DFT results

Formula & Space group & System & Theory & Result \\
\hline
PtSr2H6 & Cmce & - & Hartree-Fock & calculated maximum gap around the Fermi energy 8.758 eV; calculated energy gap between occupied and unoccupied states 8.758 eV \\
Al3B5N5P3 & P1 & V_{P}^{×} (next to 4 B), periodic cell with 32 atoms & HSE06+D3 & average displacement of first-nearest-neighbor atoms away from the defect site 0.042 angstrom; largest displacement magnitude among host-lattice atoms 0.674 angstrom \\